| compound | space group | system | method | density of electronic states g(E) within roughly 0.4 eV on either side of the Fermi level [states/eV per atom] |
|---|---|---|---|---|
| Mg2LaPt2 | P4/mmm | neutral magnesium vacancy, 30-atom simulation cell | DFT (PBEsol) | 0.517 |
| palladium ditelluride | P-3m1 | iodine substituting for tellurium, I doping level: 5.56% | r2SCAN meta-GGA | 0.471 |